Computed values

ZnC2H6 [P21/c, monoclinic]
functional: r2SCAN+rVV10
distance to the next valence band: 0.00 eV

ZrHfSi [Ima2, orthorhombic]
functional: r²SCAN
mean Bader basin volume (Hf): 18.8 Å³
mean Bader basin volume (Zr): 16.9 Å³
mean Bader basin volume (Si): 21.1 Å³

GaCrMoC [P-6m2, hexagonal]
functional: r²SCAN
mean Bader basin volume (Mo): 13.7 Å³
mean Bader basin volume (Cr): 9.8 Å³
mean Bader basin volume (Ga): 16.8 Å³
mean Bader basin volume (C): 9.7 Å³

Ga3Lu5 [P63/mcm, hexagonal]
functional: r²SCAN
field gradient Vzz (Ga): 8.84 ×10²¹ V/m²
field gradient's asymmetry (Ga): 0.20
quadrupole coupling size (Ga): 36.6 MHz
highest NQR line (Ga): 18.4 MHz

BaVO3 [C2221]
functional: r2SCAN+U
nearest neighbours (V–O): 1.81 Å
nearest neighbours (Ba–O): 2.80 Å

SnTi4N2Se [P-6m2, hexagonal]
functional: r²SCAN
bulk modulus: 159 GPa

RbZn2(HPO4)(PO4) [P-1]
functional: r²SCAN
electron mass (at 9° from b): 0.49 m_e
electron mass (at 9° from a): 0.54 m_e
electron mass (at 7° from the normal to the ab plane): 0.57 m_e

VAgS2 [P-6m2, hexagonal]
functional: r²SCAN
mean Bader basin volume (Ag): 21.2 Å³
mean Bader basin volume (V): 9.2 Å³
mean Bader basin volume (S): 19.7 Å³

AlCu4Pt5 [P4/mmm, tetragonal]
functional: r²SCAN
volume: 13.5 Å³ per atom

Y2S6O21 [P-1, triclinic]
functional: r²SCAN
electron effective mass: 4.00 electron masses

Ra2YbB2O6 [C2/m, monoclinic]
functional: r²SCAN
interband onset: 1.21 eV
sunlight absorbed by an opaque piece: 89 %
daylight through a 10 nm film: 88 %
width of hyperbolic range: 0.00 eV
mean interband ε2 from 800 to 2500 nm: 0.84

SnAu2Ca2 [Immm, orthorhombic]
functional: r²SCAN
colour CIELAB (L*): 84
colour CIELAB (a*): 1
colour CIELAB (b*): 5
colour CIELAB (C*): 6

Ti2Ni2Cu2InAl [P-4m2]
functional: r²SCAN
volume: 13.6 Å³ per atom

C27H20Br2O3 [P1, triclinic]
functional: r2SCAN + SOC
valence spin splitting: 6 meV
conduction spin splitting: 0.00 meV

V2Zn2BaO8 [R-3, rhombohedral]
functional: r2SCAN + SOC
valence spin splitting: 0.00 meV
valence spin splitting coefficient α: 0.00 eV Å
conduction spin splitting: 0.00 meV
conduction spin splitting coefficient α: 0.00 eV Å

CuTi4O2 [Cmcm, orthorhombic]
functional: r²SCAN
states at the Fermi level per eV per atom of its element (Ti 3d): 0.85
states at the Fermi level per eV per atom of its element (Cu 3d): 0.16
states at the Fermi level per eV per atom of its element (O 2p): 0.048